Mn substituting for Si at the (110) twin boundary in MnP-type NiSi, substituting on the most open Si site, one solute atom per 0.68 nm² by r²SCAN (remark: not checked against measurements) => segregation energy from substitutional solution in the NiSi bulk (negative when the solute is bound) -0.06 eV
wurtzite CdSe (P63mc), Ru_{Cd} center, using elemental reference phases for the atomic chemical potentials by rev-vdW-DF2 with HSE06 band edges (remark: not checked against measurements) => defect formation energy with EF halfway between the VBM and CBM 2.98 eV, favored charge state for the Fermi level at the gap center 1 e